At the HSE06 with spin–orbit coupling level, Bi2Ge3Te6 (R-3m) shows a undoped conductivity over relaxation time (c, 300 K) of 0.0079 ×10¹⁸ per Ω m s, a undoped conductivity over relaxation time (c, 600 K) of 0.33 ×10¹⁸ per Ω m s and a undoped conductivity over relaxation time (c, 900 K) of 1.2 ×10¹⁸ per Ω m s.
At the r2SCAN+rVV10 level, RbAg2IrCl8 (P-1) shows a field gradient Vzz (Ag) of -1.16 ×10²¹ V/m² and a field gradient's asymmetry (Ag) of 0.70.
At the r2SCAN level, TiCo6Al intermetallic (P4/mmm) shows a universal anisotropy index of 3.5.
At the r2SCAN+U+rVV10 level, the rubidium copper nickel chloride Rb2Cu2NiCl6 (P-1) shows an electron density of states mass of 17 m_e, an effective density of conduction states at 300 K of 1.8e+21 per cm³, a distance to the next conduction band of its spin of 0.03 eV, a hole mass of 6.6 m_e, a hole density of states mass of 7.6 m_e and an effective density of valence states at 300 K of 5.3e+20 per cm³.
According to HSE06 with spin–orbit coupling, Cd5Te4S (R3m) has a undoped Seebeck coefficient with scattering by density of states (600 K) of -670 μV/K and a undoped Seebeck coefficient with scattering by density of states (900 K) of -463 μV/K.
According to r2SCAN with spin–orbit coupling, CrNi9In2 intermetallic (P4/mmm) has a magnetic anisotropy constant of -0.034 MJ/m³ and a magnetic anisotropy energy of -0.031 meV per magnetic atom.
According to r2SCAN with spin–orbit coupling, Sr3Cu2Fe2O5Se2 (I4/mmm) has a magnetic anisotropy constant of -0.27 MJ/m³ and a magnetic anisotropy energy of -0.18 meV per magnetic atom.
At the r2SCAN level, NbRh6Ir2 intermetallic (C2/m) shows a field gradient Vzz (Ir) of -2.49 ×10²¹ V/m² and a field gradient's asymmetry (Ir) of 0.28.